Computed values

Crystal, Symmetry, System, Functional, Remark, Result
LuPt2Si2, "I4/mmm, No. 139", -, RPBE, not checked against measurements; the phonons aren't converged; the lattice has imaginary phonons at 295 K in one or more functionals, "product of bulk resistivity and electron mean free path for current along a, with constant mean free path 12.6 ×10⁻¹⁶ Ω m²; ρ₀λ product along c (constant mean free path approximation) 9.56 ×10⁻¹⁶ Ω m²; (ρ₀λ)_avg, average over transport directions, constant mean free path 11.4 ×10⁻¹⁶ Ω m²"
second intermediate in the aqueous cleavage of the Si-N bond of Si(NH2)2(OH)-NH2 (a cluster model of silicon nitride) by acid hydrolysis with H3O⁺, -, "3 further explicit waters, etchant at 1 mol/L, associative path; at this point: adduct", B3LYP-D4/C-PCM, -, d(Si–N) for the bond to the leaving group 1.950 Å